Simulation summary

[BSE on r2SCAN] magnesium gallium tin nitride (MgGa2SnN4) [Pmn21, no. 31]: linear dichroism at the N 1s absorption edge = 1.35 Mb, redshift of the first nitrogen K-edge peak from the conduction band onset by the Bethe-Salpeter equation = -1.3 eV
[BSE on r2SCAN] NOBr [P21/c, no. 14]: linear dichroism at the N 1s absorption edge = 16.56 Mb, redshift of the first nitrogen K-edge peak from the conduction band onset by the Bethe-Salpeter equation = 3.1 eV
[BSE on r2SCAN] PrNHCl [Pnma, no. 62]: linear dichroism at the N 1s absorption edge = 1.94 Mb, redshift of the first nitrogen K-edge peak from the conduction band onset by the Bethe-Salpeter equation = 0.0 eV
[BSE on r2SCAN] strontium titanium nitride (Sr5Ti2N6) [C2/c, no. 15]: linear dichroism at the N 1s absorption edge = 1.37 Mb, redshift of the first nitrogen K-edge peak from the conduction band onset by the Bethe-Salpeter equation = -1.2 eV
[BSE on r2SCAN] Zn3WN4 [Pmn21]: linear dichroism at the N 1s absorption edge = 1.38 Mb, redshift of the first nitrogen K-edge peak from the conduction band onset by the Bethe-Salpeter equation = 1.0 eV
[BSE on r2SCAN] Al2MgSiN4 [I-42m, no. 121]: linear dichroism at the N 1s absorption edge = 0.86 Mb, redshift of the first nitrogen K-edge peak from the conduction band onset by the Bethe-Salpeter equation = -1.2 eV
[BSE on r2SCAN] NOCl [P21/c, no. 14]: linear dichroism at the N 1s absorption edge = 13.86 Mb, redshift of the first nitrogen K-edge peak from the conduction band onset by the Bethe-Salpeter equation = 4.6 eV
[BSE on r2SCAN] Ga2ZnGeN4 [I-42m, no. 121]: linear dichroism at the N 1s absorption edge = 0.55 Mb, redshift of the first nitrogen K-edge peak from the conduction band onset by the Bethe-Salpeter equation = -2.0 eV
[BSE on r2SCAN] NOF [P212121, no. 19]: linear dichroism at the N 1s absorption edge = 13.84 Mb, redshift of the first nitrogen K-edge peak from the conduction band onset by the Bethe-Salpeter equation = 8.4 eV
[BSE on r2SCAN] Li6WN4 [P42/nmc]: linear dichroism at the N 1s absorption edge = 1.95 Mb, redshift of the first nitrogen K-edge peak from the conduction band onset by the Bethe-Salpeter equation = 1.6 eV
[BSE on r2SCAN] (C2H10N2)Br2 [C2/m, no. 12]: linear dichroism at the N 1s absorption edge = 7.85 Mb, redshift of the first nitrogen K-edge peak from the conduction band onset by the Bethe-Salpeter equation = 1.4 eV
[BSE on r2SCAN] gallium aluminum nitride (GaAlN2) [P3m1, no. 156]: linear dichroism at the N 1s absorption edge = 1.61 Mb, redshift of the first nitrogen K-edge peak from the conduction band onset by the Bethe-Salpeter equation = -1.2 eV
[BSE on r2SCAN] β-Si3N4 [P63/m, no. 176]: linear dichroism at the N 1s absorption edge = 2.14 Mb, redshift of the first nitrogen K-edge peak from the conduction band onset by the Bethe-Salpeter equation = -0.2 eV